Compound & Symmetry & Method & Remark & Result \\
\hline
(201) Ba$_{3}$SnS surface & Pnma, no. 62 & r2SCAN+rVV10 & may be polar & surface energy γ 0.60 J m-2 \\
TiFe40Zn7 & Cm & r²SCAN & - & mean atomic volume 12.1 Å³/atom \\